V2C in P-3m1 by PBEsol+DMFT => long-time d-shell moment in the paramagnet (maximum over sites) 0.095 μ_B, max. d-shell μ_inst 1.770 μ_B, quasiparticle mass enhancement 1/Z 1.211